bromine-modified NiSi(010) (initially bare, 14.2 adsorbed Br/nm², Pnma indexing with b as the smallest lattice constant), simulation cell with a 1.13 nm² cross-section parallel to the surface / r²SCAN+rVV10 (remark: a rebuilt layer, which a real surface needn't reach; from a provisional projection; the starting surface has a lower form) / average ICOHP of intact back bonds to Ni and Si before modification, for surface Si that bonds to 1 added Br: -2.22 eV / mean ICOHP of the retained back-bonds between surface Si bound to 1 newly introduced Br and its Ni and Si neighbours, following modification: -2.33 eV